Simulation summary

1. In₂AlBNP₃ [Cm]: SCAN0 (remark: doubtful: it includes the strain energy of another functional's geometry) enthalpy of mixing ΔH_mix from the Cm end members Al₃BNP₃ and In₃BNP₃ -46.75 meV/atom